DFT results

r²SCAN predicts that KGdPdO3 (No. 12) (at T = 300 K) has a κL ∥ a (within one 100 nm grain) of 3.2 W/mK, a κL along b in a single 100 nm grain of 3.4 W/mK and a lattice thermal conductivity along the c axis within a single 100 nm grain of 1.1 W/mK. r²SCAN+U gives DyCoO3 (No. 62) (at T = 600 K) a κL ∥ a (within one 100 nm grain) of 3.7 W/mK, a κL along b in a single 100 nm grain of 3.6 W/mK and a lattice thermal conductivity along the c axis within a single 100 nm grain of 3.4 W/mK.